Computed values

| Compound | Space group | System | Functional | Remark | Result | lab value |
|---|---|---|---|---|---|---|
| FeCoNi₂ | P4mm | - | PBEsol | - | electronic DOS in a window of about ±0.4 eV centered on the Fermi energy 1.112 states/eV per atom; degree of spin polarisation around EF -49.86 %; maximum site-projected spin moment 2.484 Bohr magnetons | - |
| ScAlN2 | P4/mmm | (110) surface, 4.3 Å film | PBEsol | - | electron affinity (EA) 2.57 eV | - |
| B11 ZrAg | P4/nmm | (001) facet, 6.5 Å thick film | r2SCAN | doubtful: it includes the strain energy of another functional's geometry | surface energy per unit area 2.60 J m-2 | - |
| LiCuClBr | P3m1 | (112̄0) facet, 7.8 Å thick film | r2SCAN | - | surface energy per unit area 0.13 J m-2 | - |
| HfO₂ | P4₂/nmc | (100) facet, 8.9 Å thick film | HSE06@PBE | - | electron affinity (EA) 1.40 eV | HfO2 (phase not stated): electron affinity = 2.7 eV |
| Pd₂Al₃ | C2/m | gold dopant on a palladium site, 1-in-12 doping, with -1.5% equibiaxial strain parallel to (112̄0) | PBEsol | - | electronic DOS in a window of about ±0.4 eV centered on the Fermi energy 0.238 states/eV per atom | - |
| Si₄GeC₃ | P4̄3m | phosphorus dopant on a germanium site, substituted fraction x = 1/4 | PBE | - | ΔE_sub -2.60 eV | - |
| Mg3ZnO4 | Cm | - | PBE | - | calculated maximum gap around the Fermi energy 2.197 eV; calculated energy gap between occupied and unoccupied states 2.197 eV | - |
| Hf2ZrBC2 | P3m1 | Ta substituting for Zr, 1 in 4 | PET-OMat-S (machine-learned potential) | - | ΔE_sub -0.13 eV | - |
| Hf2CN | P4/mmm | (110) surface, 6.8 Å film | PBEsol | - | electronic DOS in a window of about ±0.2 eV centered on the Fermi energy 0.261 states/eV per atom | - |
| AuBe | P2₁3 | (001) facet, 7.0 Å thick film | r2SCAN+D3(BJ)-ATM | - | electronic DOS in a window of about ±0.2 eV centered on the Fermi energy 0.285 states/eV per atom | - |
| Cs₃NbO₈ | I4̄2m | neutral cesium vacancy defect (12-fold site), supercell of 48 atoms | r2SCAN+D3(BJ) | - | total magnetic moment per cell 1 Bohr magnetons; maximum site-projected spin moment 0.086 Bohr magnetons | - |
| Fe₃Ag | Pm3̄m | - | MACE-MPA-0 (machine-learned potential) | - | bulk modulus K 154 GPa | - |
| Na₄Cl₃Br | Immm | neutral chlorine vacancy defect (site 1 of 2), biaxial ε∥ = -0.75% on (100), 32 atoms/cell | PBE | - | maximum site-projected spin moment 0.015 Bohr magnetons | - |
| HfZrSe₂Te₂ | P3̄m1 | indium dopant on a hafnium site, substituted fraction x = 1/4 | LDA | doubtful: it includes the strain energy of another functional's geometry | ΔE_sub 2.75 eV | - |
| CuPt-ordered In₂AsSb | - | (112̄0) facet, 8.8 Å thick film | LDA | - | electron affinity (EA) 4.18 eV | - |
| HgP₄ | P2₁/c | (010) facet, 7.8 Å thick film | LDA | - | electron affinity (EA) 4.69 eV | - |
| Ga3P2As | I-4m2 | (100) surface, 5.8 Å film | HSE06@PBE | - | electron affinity (EA) 4.73 eV | - |
| antifluorite Na2S | Fm-3m | (111) surface, 11.3 Å film | PBE+D3 | - | IP 3.74 eV | - |
| ScInO₃ | Pna2₁ | - | SCAN | doubtful | harmonic mean of the directional hole effective masses 2.308 m0 | - |
| Hf₂TiCo₃Ge₂Si | Pm | - | MACE-MPA-0 (machine-learned potential) | - | average volume per atom 14.5 Å³ per atom | - |
| RhPtO4 | Cmmm | (010) surface, 12.9 Å film | MACE-MPA-0 (machine-learned potential) | - | surface energy per unit area 0.71 J m-2 | - |
| GeSi3 | Pm | neutral Ge vacancy (site 3 of 3), 24-atom cell | HSE06@PBE | doubtful: the cells may differ in a second way, such as a distortion that only some of them made, so their differences needn't come from the stated change | calculated maximum gap around the Fermi energy 0.755 eV; calculated energy gap between occupied and unoccupied states 0.755 eV | - |
| WMoO6 | P4mm | N substituting for O (next to 1 W), 8.33% N | PBE | - | total magnetic moment per cell 1 Bohr magnetons; maximum site-projected spin moment 0.593 Bohr magnetons | - |
| 1T-HfS₂ | P3̄m1 | free-standing 2D crystal, 1-layer | r2SCAN+D3(BJ) | - | average distance from each atom to its closest neighbor 2.537 Å; thickness excluding van der Waals radii 2.866 Å; unit-cell parameter a 3.627 Å | - |
| PtNiSi₂ | Pmn2₁ | (100) facet, 3.5 Å thick film | PBEsol | - | work function Φ 4.70 eV | - |
| zircon-type LuVO₄ | - | (110) facet, 7.5 Å thick film | SevenNet-0 (machine-learned potential) | - | surface energy per unit area 0.79 J m-2 | - |
| delafossite PdCoO₂ | R3̄m | (112̄0) facet, 4.3 Å thick film | PBE | - | surface energy per unit area 1.44 J m-2 | - |
| Bi₄SSe₅ | C2/m | - | PBE+D3(BJ) | - | unit-cell parameter a 19.01 Å; lattice parameter b 4.119 Å; lattice parameter c 7.134 Å; ρ 7.567 g/cm³; average distance from each atom to its closest neighbor 2.888 Å; conventional-cell β 97.20 deg | - |
| LiAl | I4₁/amd | gallium dopant on a lithium site, 1-in-16 doping, with -0.75% equibiaxial strain parallel to (001) | r2SCAN | doubtful: it includes the strain energy of another functional's geometry | ΔE_sub 0.87 eV | - |
| YOCl | P4/nmm | (101) surface, 6.6 Å film | SCAN | doubtful: it includes the strain energy of another functional's geometry | surface energy per unit area 0.81 J m-2 | - |
| W₄Mo | C2/m | (100) facet, 6.4 Å thick film | LDA | - | work function Φ 4.16 eV | - |